Calculated properties

r2SCAN meta-GGA gives the Te_i^0 defect in Cd2Zn2Se3Te in Pm (32-atom cell) a largest host-atom relaxation distance of 1.418 angstrom.
r2SCAN meta-GGA predicts that V2MnPd6 in C2/m has a net magnetization of 0.75 Bohr magnetons per atom.
HSE06 hybrid DFT predicts that a neutral P-on-Se antisite in La3PSe2 in Immm (30-atom cell, from the pure elements) (remark: doubtful: it includes the strain energy of another functional's geometry) has a formation energy E_f of 0.66 eV.
DFT (PBEsol) predicts that the (110) surface of BaSrTe2 in P4/mmm (13.6 Å film) has a CBM depth below vacuum of 2.81 eV.
r2SCAN meta-GGA predicts that the Li_Mg defect in BaMgAg in Pnma (1 in 8) has a ΔE_sub of 0.05 eV.
OFR2 predicts that HgSnS in P3m1 (remark: doubtful: the gap is so narrow that the bands may be inverted) has an electron effective mass m* of 0.25 mₑ.
r2SCAN meta-GGA predicts that the Pd8As2P (100) surface in C2/m (6.7 Å film) has a mean NN distance of 2.460 angstrom, a slab thickness between the outermost nuclei of 4.956 angstrom and a shortest interatomic distance of 2.388 angstrom.
PET-MAD-S 1.6 (machine-learned potential) gives Sc4Rh2AuCu in R-3m (remark: without LO-TO splitting) a top zone-centre optical mode of 254 1/cm.
HSE06 hybrid DFT gives RbNa4I5 in C2/m an atomic volume of 37.6 Å³ per atom.
GAM predicts that the Ni_Ga defect (site 2 of 2) in CdGa4O7 in C2/c (1 in 8) has a total spin magnetic moment of the cell of 2.999 Bohr magnetons and a largest on-site spin moment of 1.799 Bohr magnetons.
r2SCAN meta-GGA predicts that the Sb_P defect in GaPO2S2 in P1 (1 in 6) has a ΔE_sub of 2.70 eV.
HISS+SOC predicts that strontium tin oxide in Imma has a calculated max. energy gap near EF of 4.826 eV and a calculated HOMO-LUMO gap of 4.826 eV. Experiment gives SrSnO3 (Pnma) a band gap of 4.16 eV.
DFT (PBEsol) predicts that the CuZn2Al (100) surface in Pmmn (6.4 Å film) has a calculated bandgap energy of 0.00 eV.
r2SCAN meta-GGA gives MgCdIr2Rh2Al2 in P-4m2 an atomic volume of 14.4 Å³ per atom.
HSE06 hybrid DFT gives Zr2NbAu in P4/mmm a DOS within ~0.2 eV of EF of 0.813 states/eV per atom and an average band velocity magnitude at EF of 4.725 10⁵ m/s.
r2SCAN meta-GGA predicts that the CaF2-type uranium dinitride (111) surface (9.0 Å film) has a γ_surf of 1.20 J/m2.
HSE06 hybrid DFT gives Ta2SnO6 in C2/c a calculated max. energy gap near EF of 3.130 eV and a calculated HOMO-LUMO gap of 3.130 eV.
rev-vdW-DF2 gives Ba6Cu3Al2Ga19 in P2 (far pair) (remark: doubtful: it includes the strain energy of another functional's geometry) a pair interaction energy (negative = attractive) of 0.130 eV.
r2SCAN+rVV10 gives the Kr_i^0 defect in CsPdO6I in P312 (27-atom cell, from the pure elements) (remark: doubtful: it includes the strain energy of another functional's geometry) a formation energy E_f of 0.77 eV.
LAK gives MgZnGeO4 in Cm an electron effective mass m* of 0.32 mₑ.
r2SCAN meta-GGA gives the V_Yb^0 defect in YbNiC2 in Amm2 (32-atom cell) (remark: 4f moments left out) a DOS within ~0.4 eV of EF of 0.322 states/eV per atom, a total spin magnetic moment of the cell of 0.001 Bohr magnetons and a largest on-site spin moment of 0.000 Bohr magnetons.
PBE0 predicts that the Au_Nb defect in cubic pyrochlore calcium pyroniobate (1 in 8) has a calculated HOMO-LUMO gap of 1.899 eV.
r2SCAN meta-GGA gives BaCuO4 in P-1 (remark: doubtful) an electron effective mass m* of 2.43 mₑ.
PBEsol+SOC gives the Si_Ge defect in PuGe3 in Pm-3m (16.7% Si) (remark: not the ground state) a DOS within ~0.4 eV of EF of 1.218 states/eV per atom, a total spin magnetic moment of the cell of 7.775 Bohr magnetons, a largest on-site spin moment of 3.967 Bohr magnetons and a maximum absolute m_orb over all atomic sites of 1.915 Bohr magnetons.